formula & symmetry & method & remark & magnetic moment per atom [μ_B/atom] \\
\hline
Mn$_4$PdZn & P4/mmm & r²SCAN & - & 0.00 \\
MnSiO$_2$(OH)$_2$ & P2$_1$ & PBE & - & 0.00 \\
Rb2NaSbF6 & Fm-3m & r²SCAN & - & 0.00 \\
La$_2$Co$_3$Te & R$\bar{3}$m & r²SCAN & - & 0.00 \\
VMn$_2$H$_6$ & Immm & r²SCAN & - & 0.14 \\
Fr2CuTaS4 & C2 & r2SCAN+rVV10 & - & 0.00 \\
YNi$_2$Ga & P6$_3$/mmc & r²SCAN & - & 0.00 \\
NaScTiF$_6$ & P$\bar{3}$1c & r²SCAN & the magnetic order is undecided & 0.22 \\
Cs$_2$MnCl$_5$ & P4/mmm & r2SCAN+U & - & 0.00 \\
BaGa$_2$H & P3m1 & r²SCAN & - & 0.00 \\
CrCl2 & Pnnm & r2SCAN+rVV10 & - & 0.00 \\
Na2SnSi & C2/c & r²SCAN & - & 0.00 \\
CaCuBi & P63mc & r²SCAN & - & 0.00 \\
Zr$_3$Nb$_2$Si$_3$C & P6$_3$/mcm & r²SCAN & - & 0.00 \\
Ag$_3$SrNb$_3$O$_{10}$ & Fmm2 & PBE & - & 0.00 \\
CsSeO$_3$ & P2$_1$/m & r²SCAN & - & 0.00 \\
LaSi & Cmcm & r²SCAN & - & 0.00 \\
1:2 ordered perovskite Ba$_3$CaNb$_2$O$_9$ & - & r²SCAN & - & 0.00 \\
NiSnF$_6$ & R$\bar{3}$ & PBE & - & 0.00 \\
MnTa2O5F2 & C2/c & r2SCAN+U & - & 0.00 \\
SrCdO2 & Cmmm & HSE06 & - & 0.00 \\
Re2NiOs & Cmcm & r²SCAN & - & 0.00 \\
TlSnSbSe3 & P-1 & r2SCAN+rVV10 & - & 0.00 \\
PbMgO$_3$ & R3c & r²SCAN & - & 0.00 \\